{"formula": "wurtzite GaAs", "sg": "P63mc", "case": "(11-20) surface, 6.1 Å film", "xc": "PBE", "avg. NN distance rNN [Å]": 2.477, "slab thickness d between the centres of the outermost atoms [Å]": 4.506, "shortest interatomic distance [Å]": 2.454}
{"formula": "CuSiO3", "sg": "Pmma", "case": "sheet, 1 layer", "xc": "PBE+D3(BJ)", "remark": "not the ground state", "avg. NN distance rNN [Å]": 1.709, "separation of the outermost nuclei along the surface normal [Å]": 6.139, "a-axis lattice constant [Å]": 2.843, "unit-cell edge length b [Å]": 6.704}
{"formula": "wurtzite AlAs", "case": "(11-20) facet, film 10.0 angstroms in thickness", "xc": "PBEsol", "avg. NN distance rNN [Å]": 2.434, "slab thickness d between the centres of the outermost atoms [Å]": 8.420, "shortest interatomic distance [Å]": 2.402}
{"formula": "LaB6", "sg": "Pm-3m", "case": "(111) surface, 7.2 Å film", "xc": "PBEsol", "avg. NN distance rNN [Å]": 1.827, "slab thickness d between the centres of the outermost atoms [Å]": 5.525, "shortest interatomic distance [Å]": 1.619}
{"formula": "ordered Al0.75In0.25P0.5Sb0.5", "sg": "Cm, #8", "case": "(010) facet, film 8.4 angstroms in thickness", "xc": "PBE", "avg. NN distance rNN [Å]": 2.465, "slab thickness d between the centres of the outermost atoms [Å]": 7.293, "shortest interatomic distance [Å]": 2.329}
{"formula": "PdZn intermetallic", "sg": "R-3m, #166", "case": "(11-20) facet, film 5.7 angstroms in thickness", "xc": "LDA", "avg. NN distance rNN [Å]": 2.493, "slab thickness d between the centres of the outermost atoms [Å]": 4.204, "shortest interatomic distance [Å]": 2.476}
{"formula": "zirconium niobium nitride Zr2NbN3", "sg": "P-3m1, #164", "case": "(10-10) facet, film 5.6 angstroms in thickness", "xc": "PBE", "avg. NN distance rNN [Å]": 2.089, "slab thickness d between the centres of the outermost atoms [Å]": 4.344, "shortest interatomic distance [Å]": 1.957}
{"formula": "CsCl-type MgLa", "case": "(110) facet, film 11.2 angstroms in thickness", "xc": "PBE", "avg. NN distance rNN [Å]": 3.380, "slab thickness d between the centres of the outermost atoms [Å]": 8.395, "shortest interatomic distance [Å]": 3.344}
{"formula": "CoFe intermetallic", "sg": "Cmmm, #65", "case": "(010) facet, film 4.0 angstroms in thickness", "xc": "PBE", "avg. NN distance rNN [Å]": 2.392, "slab thickness d between the centres of the outermost atoms [Å]": 2.062, "shortest interatomic distance [Å]": 2.330}
{"formula": "PdNi3 intermetallic", "case": "(110)-oriented film, t_film ≈ 8 Å, surface ∥ parent {111}_cubic, outermost Pd → Pt", "xc": "PBEsol", "avg. NN distance rNN [Å]": 2.455, "separation of the outermost nuclei along the surface normal [Å]": 6.314, "substituent–host NN distance in the slab [Å]": 2.521}
{"formula": "cadmium mercury zinc selenide CdHgZnSe3", "sg": "P3m1, #156", "case": "(11-20) facet, film 4.2 angstroms in thickness", "xc": "PBEsol", "avg. NN distance rNN [Å]": 2.473, "slab thickness d between the centres of the outermost atoms [Å]": 2.745, "shortest interatomic distance [Å]": 2.368}
{"formula": "BN", "sg": "Fmm2, #42", "case": "2D sheet, 2-layer-thick film", "xc": "rev-vdW-DF2", "avg. NN distance rNN [Å]": 1.449, "separation of the outermost nuclei along the surface normal [Å]": 3.325, "average layer-to-layer distance [Å]": 3.324}
{"formula": "hafnium niobium nitride Hf2NbN3", "sg": "Immm, #71", "case": "(001) facet, film 4.7 angstroms in thickness", "xc": "PBEsol", "avg. NN distance rNN [Å]": 2.165, "slab thickness d between the centres of the outermost atoms [Å]": 2.995, "shortest interatomic distance [Å]": 2.157}
{"formula": "K2RhF6", "case": "(10-10) film, about 10 Å thick, with Cs for the outermost K", "xc": "PBEsol", "avg. NN distance rNN [Å]": 2.123, "separation of the outermost nuclei along the surface normal [Å]": 8.631, "substituent–host NN distance in the slab [Å]": 2.855}
{"formula": "InS", "sg": "C2/m", "case": "sheet, 3 layers", "xc": "PBE+D3(BJ)", "avg. NN distance rNN [Å]": 2.556, "separation of the outermost nuclei along the surface normal [Å]": 11.48, "average layer-to-layer distance [Å]": 4.237}
{"formula": "TiMoN", "sg": "I41md", "case": "(110) surface, 7.4 Å film", "xc": "r2SCAN", "avg. NN distance rNN [Å]": 1.988, "slab thickness d between the centres of the outermost atoms [Å]": 6.032, "shortest interatomic distance [Å]": 1.851}
{"formula": "cubic CdSe", "sg": "F-43m, #216", "case": "(110) facet, film 10.9 angstroms in thickness", "xc": "PBE", "avg. NN distance rNN [Å]": 2.635, "slab thickness d between the centres of the outermost atoms [Å]": 9.101, "shortest interatomic distance [Å]": 2.606}
{"formula": "YVRu2 intermetallic", "sg": "P4/mmm, #123", "case": "(110) facet, film 6.5 angstroms in thickness", "xc": "PBEsol", "avg. NN distance rNN [Å]": 2.568, "slab thickness d between the centres of the outermost atoms [Å]": 5.240, "shortest interatomic distance [Å]": 2.431}
{"formula": "Ti", "case": "(10-10)-oriented film, approx. thickness 14 Å, Nb instead of the outermost Ti", "xc": "PBE", "avg. NN distance rNN [Å]": 2.656, "separation of the outermost nuclei along the surface normal [Å]": 12.97, "substituent–host NN distance in the slab [Å]": 2.571}
{"formula": "Fe3Ni2", "sg": "C2/m", "case": "(100) surface, 11.3 Å film", "xc": "PBEsol", "remark": "doubtful: the cells may differ in a second way, such as a distortion that only some of them made, so their differences needn't come from the stated change", "avg. NN distance rNN [Å]": 2.359, "slab thickness d between the centres of the outermost atoms [Å]": 9.778, "shortest interatomic distance [Å]": 2.315}
{"formula": "FeTeS", "sg": "Pmn21, #31", "case": "(010) facet, film 19.4 angstroms in thickness", "xc": "PBE", "remark": "doubtful", "avg. NN distance rNN [Å]": 2.317, "slab thickness d between the centres of the outermost atoms [Å]": 20.55, "shortest interatomic distance [Å]": 2.124}
{"formula": "ordered Sn0.5Si0.5O2", "sg": "P-421m, #113", "case": "(100) facet, film 8.9 angstroms in thickness", "xc": "PBEsol", "avg. NN distance rNN [Å]": 1.802, "slab thickness d between the centres of the outermost atoms [Å]": 8.774, "shortest interatomic distance [Å]": 1.689}
{"formula": "TaWN2", "sg": "P3m1", "case": "(11-20) surface, 4.5 Å film", "xc": "PBEsol", "avg. NN distance rNN [Å]": 1.994, "slab thickness d between the centres of the outermost atoms [Å]": 3.292, "shortest interatomic distance [Å]": 1.937}
{"formula": "LiBeAs", "sg": "P4/nmm", "case": "(100) surface, 7.5 Å film", "xc": "PBE", "avg. NN distance rNN [Å]": 2.352, "slab thickness d between the centres of the outermost atoms [Å]": 5.759, "shortest interatomic distance [Å]": 2.189}
{"formula": "zinc-blende FeN", "sg": "F-43m, #216", "case": "(110) facet, film 22.1 angstroms in thickness", "xc": "PBEsol", "remark": "doubtful", "avg. NN distance rNN [Å]": 1.790, "slab thickness d between the centres of the outermost atoms [Å]": 20.79, "shortest interatomic distance [Å]": 1.725}
{"formula": "As2STe2", "sg": "Cm, #8", "case": "(010) facet, film 3.9 angstroms in thickness", "xc": "PBEsol", "avg. NN distance rNN [Å]": 2.441, "slab thickness d between the centres of the outermost atoms [Å]": 3.063, "shortest interatomic distance [Å]": 2.261}
{"formula": "hafnium molybdenum sulfide HfMoS4", "sg": "Pm, #6", "case": "2D sheet, 2-layer-thick film", "xc": "PBE+D3(BJ)", "avg. NN distance rNN [Å]": 2.444, "separation of the outermost nuclei along the surface normal [Å]": 9.104, "average layer-to-layer distance [Å]": 5.919}
{"formula": "lithium chromium fluoride Li2CrF6", "sg": "P42/mnm, #136", "case": "(100) facet, film 4.6 angstroms in thickness", "xc": "PBEsol", "avg. NN distance rNN [Å]": 1.750, "slab thickness d between the centres of the outermost atoms [Å]": 4.324, "shortest interatomic distance [Å]": 1.702}
{"formula": "Bi2Sb2STe5", "sg": "Pm", "case": "sheet, 2 layers", "xc": "PBE+D3(BJ)", "avg. NN distance rNN [Å]": 2.936, "separation of the outermost nuclei along the surface normal [Å]": 17.57, "average layer-to-layer distance [Å]": 10.04}
{"formula": "ordered Ta0.8Nb0.2C", "case": "(100)-oriented film, t_film ≈ 9 Å, surface ∥ parent {211}_cubic, outermost Ta → W", "xc": "PBE", "avg. NN distance rNN [Å]": 2.094, "separation of the outermost nuclei along the surface normal [Å]": 7.928, "substituent–host NN distance in the slab [Å]": 1.985}
{"formula": "Rh2S3", "case": "(0001) film, about 8 Å thick, with Al for the outermost Rh", "xc": "PBE", "avg. NN distance rNN [Å]": 2.331, "separation of the outermost nuclei along the surface normal [Å]": 5.370, "substituent–host NN distance in the slab [Å]": 2.295}
{"formula": "4H-CdI2", "case": "2D sheet, 2-layer-thick film", "xc": "PBE+D3(BJ)", "avg. NN distance rNN [Å]": 2.999, "separation of the outermost nuclei along the surface normal [Å]": 10.33, "average layer-to-layer distance [Å]": 6.861}